First-principles data

## gas-phase dissociation MoCl(NCMe) → Mo(NCMe) + Cl, NCMe: acetonitrile
PBE0-D3(BJ)//ωB97X-D3(BJ) results
remark: not checked against measurements; a ground state's spin is unsure
bond strength (BDE, 0 K): 4.50 eV

## amorphous In-Zn oxide (In:Zn = 1:5), In atom (with a share of the trapped electrons; neighbours O at 2.08, 2.13 and 2.18 Å; nearest metal In at 2.98 Å; 1.76 Å from the defect) at an O vacancy (charge 0; the missing O was bonded to 3 In; nearest metals In at 1.8 Å, In at 1.9 Å, In at 2.3 Å, Zn at 3.1 Å and Zn at 3.2 Å)
r2SCAN ΔSCF results
remark: not checked against measurements; a learned potential made the glass
ΔBE(In 3d) relative to the In mean in the defect-free film: -0.08 eV

## AlN (aluminium nitride) (space group P63mc), ordered substitutional alloy with B occupying 1/6 of the Al sites, wurtzite phase, neutral Al5BN6 cell with P31m symmetry, under uniaxial tensile stress in the [0001] direction
RPBE results
true stress σ at a tensile strain of 1%: 3.42 GPa
true stress σ at a tensile strain of 2.5%: 8.65 GPa
true stress σ at a tensile strain of 5%: 17.0 GPa
true stress σ at a tensile strain of 6.2%: 20.6 GPa
true stress σ at a tensile strain of 7.5%: 23.7 GPa
true stress σ at a tensile strain of 8.4%: 24.9 GPa

## acetone adsorbed on bare monoclinic HfO2(-111), molecular adsorption, coverage 0.76 nm⁻²
r2SCAN+rVV10 results
remark: a bond of the surface opens
binding energy to the surface (negative if bound): -1.75 eV

## hydrogenated amorphous silicon, with 10% H (modelled as H12Si108), one CH4 molecule, at one cell's bottleneck, in a ring of 9 Si atoms, centred 1.64 Å from the nearest atom of the undisturbed glass, closest contact H to H 1.96 Å, at the transition state
r2SCAN+rVV10 results
remark: a learned potential made the glass; bonds of the glass change; a lower path may be missing
highest harmonic vibrational wavenumber of the guest in the rigid glass: 3160 cm^-1
ω_harm of the guest (2nd highest mode, fixed host): 3130 cm^-1
3rd largest harmonic wavenumber of the guest species with the host immobilized: 3100 cm^-1
harmonic vibrational frequency of the guest's 4th highest mode with the glass atoms frozen: 2990 cm^-1
harmonic vibrational frequency of the guest's 5th highest mode with the glass atoms frozen: 1510 cm^-1
harmonic vibrational frequency of the guest's 6th highest mode with the glass atoms frozen: 1480 cm^-1

## reactant complex of the gas-phase silylation Cu(iPr-amd) + Si2H6 → Cu(SiH3) + SiH3N(C(CH3)(NCH(CH3)2))(CH(CH3)2), singlet; iPr-amd: N,N'-diisopropylacetamidinate
r2SCAN-D4//ωB97X-D3(BJ) results
remark: not checked against measurements
H − H(separated reactants) at 298 K: -149.1 kJ/mol

## vacancy on an O site in a stack of amorphous Al2O3 with TaN(001) electrodes on both sides, d = 1.9 Å from the electrode's outermost plane, interface 1, 2 Al + 1 Ta coordination, 8.0×10¹³ cm^-2
r2SCAN results
remark: one site in one model; unstable Bader basins
number of electrons the electrode gains from the defect, from Bader analysis: 0.73

## polar dissociation of an isolated GeCl2(OH) molecule to GeCl2⁺ and OH⁻ by electron impact
PBE0-D3(BJ)//ωB97X-D3(BJ) results
remark: not checked against measurements
thermodynamic energy threshold E_thr at 0 K: 10.64 eV